(10-10)-oriented BiSrNa surface (P-62m, #189), thickness t = 21.6 Å
functional: LAK
remark: doubtful: it includes the strain energy of another functional's geometry
surface energy per unit area: 0.6 J/m^2

CaAu2Al (R-3m), (11-20) surface, 6.7 Å film
functional: SG4
remark: doubtful: it includes the strain energy of another functional's geometry
surface energy per unit area: 1.0 J/m^2

(100)-oriented InPt2Np2 surface (P4/mbm, #127), thickness t = 7.6 Å
functional: DFT (LDA)
remark: not the ground state; doubtful: it includes the strain energy of another functional's geometry
surface energy per unit area: 1.8 J/m^2

KTlSe3 (Cmc21), (110) surface, 6.0 Å film
functional: r²SCAN+SOC
remark: doubtful: it includes the strain energy of another functional's geometry
surface energy per unit area: 0.2 J/m^2

(11-20)-oriented TiCrSiN surface (R3m, #160), thickness t = 5.8 Å
functional: DFT-r2SCAN
surface energy per unit area: 1.7 J/m^2

(100)-oriented In2Au6Pd surface (C2/m, #12), thickness t = 8.9 Å
functional: DFT-PBEsol
surface energy per unit area: 1.0 J/m^2

(001)-oriented Ni2Pt4Fe3 surface (C2/m, #12), thickness t = 7.6 Å
functional: HSE12s
remark: doubtful: it includes the strain energy of another functional's geometry
surface energy per unit area: 1.7 J/m^2

MgScNi (P4/mmm), (110) surface, 9.0 Å film
functional: SevenNet-0 (machine-learned potential)
surface energy per unit area: 1.0 J/m^2

VWGeSi3 (P4mm), (110) surface, 9.0 Å film
functional: MACE-MPA-0 (machine-learned potential)
surface energy per unit area: 1.6 J/m^2

(001)-oriented fcc Al surface, thickness t = 6.0 Å
functional: EAM (force field)
surface energy per unit area: 0.9 J/m^2
expt.: Al (Fm-3m): mean surface energy 0.98 J/m²

YScCu2 (P4/mmm), (110) surface, 4.7 Å film
functional: DFT (LDA)
remark: doubtful: it includes the strain energy of another functional's geometry
surface energy per unit area: 1.5 J/m^2

(0001)-oriented Fe3Mn surface (P6_3/mmc, #194), thickness t = 7.8 Å
functional: DFT-r2SCAN
surface energy per unit area: 2.0 J/m^2

(001)-oriented VGe2O6 surface (C2/c, #15), thickness t = 10.4 Å
functional: CHGNet 0.3.0 (machine-learned potential)
surface energy per unit area: 0.8 J/m^2

(100)-oriented Al2ScLaO6 surface (Imm2, #44), thickness t = 10.6 Å
functional: DFT-PBEsol
remark: doubtful: the cells may differ in a second way, such as a distortion that only some of them made, so their differences needn't come from the stated change
surface energy per unit area: 1.3 J/m^2

Sc2MnFeCGe2 (Cm), (010) surface, 9.2 Å film
functional: BLYP
remark: doubtful: it includes the strain energy of another functional's geometry
surface energy per unit area: 1.6 J/m^2

(100)-oriented CsIO3 surface (Pmn2_1, #31), thickness t = 13.1 Å
functional: DFT (LDA)
remark: doubtful: it includes the strain energy of another functional's geometry
surface energy per unit area: 0.3 J/m^2

(11-20)-oriented IrB3 surface (P-6m2, #187), thickness t = 7.3 Å
functional: DFT (LDA)
remark: doubtful: it includes the strain energy of another functional's geometry
surface energy per unit area: 2.4 J/m^2

(11-20)-oriented trigonal BaSi2 surface, thickness t = 10.1 Å
functional: PET-MAD-S 1.6 (machine-learned potential)
surface energy per unit area: 0.5 J/m^2

(110)-oriented GaCoIrSc surface (F-43m, #216), thickness t = 8.6 Å
functional: DFT-r2SCAN
remark: doubtful: the cells may be in different spin or electronic states, so their differences needn't come from the stated change
surface energy per unit area: 1.9 J/m^2

(11-20)-oriented Nb2CN surface (P3m1, #156), thickness t = 6.2 Å
functional: HISS
remark: doubtful: it includes the strain energy of another functional's geometry
surface energy per unit area: 2.8 J/m^2

Au2Ag3Cu2 (Cmmm), (110) surface, 12.0 Å film
functional: HSE03
remark: doubtful: it includes the strain energy of another functional's geometry
surface energy per unit area: 1.0 J/m^2

YSc2ZrSb2 (I4mm), (100) surface, 6.2 Å film
functional: MACE-MPA-0 (machine-learned potential)
surface energy per unit area: 1.0 J/m^2

(100)-oriented NiPt2Ta surface (Pmmn, #59), thickness t = 11.0 Å
functional: BLYP
remark: doubtful: it includes the strain energy of another functional's geometry
surface energy per unit area: 1.5 J/m^2

(010)-oriented WVAsP surface (Pmn2_1, #31), thickness t = 11.4 Å
functional: DFT-PBEsol
surface energy per unit area: 2.2 J/m^2

(10-10)-oriented Al3TiZr2 surface (P6_3/mmc, #194), thickness t = 14.0 Å
functional: HSE03
remark: doubtful: it includes the strain energy of another functional's geometry
surface energy per unit area: 1.7 J/m^2

(100)-oriented ZnRh2Y2 surface (C2/c, #15), thickness t = 19.1 Å
functional: HSE12s
remark: doubtful: it includes the strain energy of another functional's geometry
surface energy per unit area: 1.3 J/m^2

(11-20)-oriented Sn2AuSb surface (R-3m, #166), thickness t = 4.2 Å
functional: r²SCAN+SOC
remark: doubtful: it includes the strain energy of another functional's geometry
surface energy per unit area: 0.4 J/m^2

(100)-oriented Rh2Si surface (Pnma, #62), thickness t = 5.4 Å
functional: DFT-PBEsol
surface energy per unit area: 2.6 J/m^2

(110)-oriented Pt4MoNb surface (Pmmm, #47), thickness t = 6.8 Å
functional: PET-OMat-S (machine-learned potential)
surface energy per unit area: 1.9 J/m^2

(10-11)-oriented Ba2SeH2 surface (P-3m1, #164), thickness t = 6.9 Å
functional: SCAN+rVV10
remark: doubtful: it includes the strain energy of another functional's geometry
surface energy per unit area: 0.8 J/m^2

(001)-oriented VTiO4 surface (C2/m, #12), thickness t = 6.2 Å
functional: AM05
remark: doubtful: it includes the strain energy of another functional's geometry
surface energy per unit area: 0.7 J/m^2

(110)-oriented ZnLa8 surface (I4/mmm, #139), thickness t = 15.1 Å
functional: DFT-HSE06
remark: doubtful: it includes the strain energy of another functional's geometry
surface energy per unit area: 0.7 J/m^2